Simulation summary

wurtzite aluminum nitride (P6_3mc), Fe dopant on an Al site, charge -1, spin 2, about Cs symmetry, nucleus: Al with 4 N at 1.84 to 1.91 Å, 3.11 Å from the atom with the most spin, mean of 2 alike / PBEsol on HSE06 geometries (remark: not a gapped ground state in this method; the isotropic part lacks core polarization) / isotropic ²⁷Al hyperfine coupling a 2.91 MHz / axial ²⁷Al hyperfine coupling b (A∥ = a + 2b) 0.57 MHz